Simulation summary

crystal  space group  system  functional  remark  result
zircon (ZrSiO₄)  -  chlorine substituting for oxygen (Cl_{O}), in the growth environment that most promotes this defect  r2SCAN with HSE06 band edges  -  energy of defect formation with the Fermi level at the gap centre 2.11 eV
InGaZnO₄ (IGZO)  P2/m, no. 10  pair made of hafnium substituting for indium and a zinc vacancy (Hf_{In}–V_{Zn}), alloy in an ordered configuration  HSE06 hybrid DFT  the host may rearrange around Hf_In–v_Zn(+2); a lower state of Hf_In–v_Zn(+2) may be missing; the host may rearrange around v_Zn(+1); a lower state of v_Zn(+1) may be missing  association energy (positive means attraction) for (Hf_{In}-V_{Zn})⁺² formed from Hf_{In}⁺¹ + V_{Zn}⁺¹ -0.64 eV
CdIn2GeAs4  I-42m  (001) surface, ending in half a plane of In over 2 As, from the bulk band edges  HSE06 hybrid DFT  -  VBM depth below vacuum 4.75 eV
AlMgLa₃S₇  P6₃, no. 173  beryllium substituting for aluminum (Be_{Al}), in the growth environment that most promotes this defect  r2SCAN with HSE06 band edges  -  energy of defect formation with the Fermi level at the gap centre 0.25 eV
monoclinic HfO2  P21/c  interstitial H next to interstitial N  r2SCAN meta-GGA  H_i–N_i(-2) can rearrange into a lower defect; the host may rearrange around H_i–N_i(-2); H_i–N_i can rearrange into a lower defect; N_i(-3) can rearrange into a lower defect; the host may rearrange around N_i(-3); N_i can rearrange into a lower defect  association energy (positive means attraction) for (Hᵢ-Nᵢ)⁻² formed from Hᵢ⁺¹ + Nᵢ⁻³ 1.86 eV
(110) A15 CoV₃ surface  -  outermost layer a half layer of V, subsurface V and Co  r2SCAN meta-GGA  -  outward relaxation of surface V atoms relative to the slab center -0.24 Å
RhSbP  P2₁/c, no. 14  arsenic substituting for phosphorus (As_{P}), in the growth environment that most promotes this defect  r2SCAN with HSE06 band edges  -  energy of defect formation with the Fermi level at the gap centre 0.11 eV
ZnCuAgSiTe₄  I4̄, no. 82  lithium substituting for zinc (Li_{Zn})  r2SCAN+rVV10 with HSE06 band edges  -  (−1/0) acceptor level above the valence band 0.04 eV; (−1/0) acceptor level below the conduction band 0.94 eV
Ba2YTaO6  I4/m  O vacancy, site 4e at 0 0 0.26, in the growth that favours it most  r2SCAN with HSE06 band edges  further charges may be stable  defect formation energy at the valence band maximum (q = +2) -6.44 eV; defect formation energy at the valence band maximum (q = +1) -2.94 eV; defect formation energy at the valence band maximum (q = 0) 1.37 eV
(110) Sc₂Cu₂O₅ surface  Pna2₁, no. 33  outermost layer CuO, subsurface a half layer of Sc₂O₂ and ScO₃  r2SCAN meta-GGA  -  occupied surface-state level above the bulk VBM 0.36 eV; E_CBM − E_SS (lowest unoccupied surface state) 0.25 eV; isotropic surface stress f (tensile positive) 0.6 N/m
(121) Mo₂Cu₃O₉ surface  P1̄, no. 2  outermost layer a half layer of O, subsurface Cu, from the bulk band edges  r2SCAN meta-GGA  -  VBM depth below vacuum 6.89 eV
(100) IrYF₇ surface  P2₁/c, no. 14  outermost layer F, subsurface F, from the bulk band edges  HSE06 hybrid DFT  -  VBM depth below vacuum 9.21 eV
AgPO₃ (silver metaphosphate)  P2₁/c, no. 14  (001)-oriented surface, outermost layer Ag, subsurface O  r2SCAN meta-GGA  -  occupied surface-state level above the bulk VBM 0.12 eV; isotropic surface stress f (tensile positive) -0.1 N/m
(201̄) CdAg₂GeTe₂Se₂ surface  C2, no. 5  outermost layer Ag, subsurface Se, from the bulk band edges  r2SCAN+rVV10  -  VBM depth below vacuum 5.61 eV
Rb4ThMo4O16  C2/c  Rb vacancy, site 8f at 0.23 0.25 0.65, in the growth that favours it most  r2SCAN with HSE06 band edges  -  defect formation energy at the valence band maximum (q = +1) 1.48 eV; defect formation energy at the valence band maximum (q = 0) 2.02 eV; defect formation energy at the valence band maximum (q = -1) 3.43 eV
antiperovskite BiCa₃N  -  carbon substituting for bismuth (C_{Bi}), in the growth environment that most promotes this defect  r2SCAN with HSE06 band edges  -  defect formation energy at the valence band maximum (q = +1) 3.46 eV; defect formation energy at the valence band maximum (q = 0) 3.44 eV; defect formation energy at the valence band maximum (q = -1) 3.74 eV
Sr3Pd  Cmcm  -  r2SCAN+rVV10  -  average volume per atom 38.7 Å³/atom
YBS₃O₁₂  C2/c, no. 15  nitrogen substituting for oxygen (N_{O}), Wyckoff site 8f, x = 0.03, y = 0.25, z = 0.88, optimal growth conditions for forming this defect  r2SCAN with HSE06 band edges  -  energy of defect formation with the Fermi level at the gap centre 2.72 eV
(101̄0) AuMg₃ surface  P6₃/mmc, no. 194  outermost layer Mg₂Au, subsurface Mg₂Au and, on the other side, outermost layer 2 Mg, subsurface Mg₂Au  r2SCAN meta-GGA  -  mean specific surface energy 1.05 J/m2; mean direction-averaged surface stress (tensile positive) 0.8 N/m
Pt₂Si (diplatinum silicide)  I4/mmm, no. 139  (001)-oriented surface, outermost layer a half layer of Si, subsurface 2 Pt  r2SCAN meta-GGA  -  isotropic surface stress f (tensile positive) 0.3 N/m
orthorhombic TiY₂O₅  -  native titanium interstitial (Tiᵢ)  DD-RSH-CAM  further charges may be stable  (0/+1) donor level above the valence band 6.71 eV; (0/+1) donor level below the conduction band 0.20 eV
Cu₂BiLaO₂S₂  P4mm, no. 99  zirconium substituting for lanthanum (Zr_{La})  DD-RSH-CAM  -  (0/+1) donor level above the valence band 1.76 eV; (0/+1) donor level below the conduction band 0.00 eV
Cd₂SiAs₄  Pnma, no. 62  hydrogen in an interstitial position (Hᵢ), in the growth environment that most promotes this defect  r2SCAN with HSE06 band edges  -  energy of defect formation with the Fermi level at the gap centre 1.39 eV
Y2Sc2O  P4/mmm  (100) surface, ending in YSc over YScO  r2SCAN meta-GGA  -  WF 3.32 eV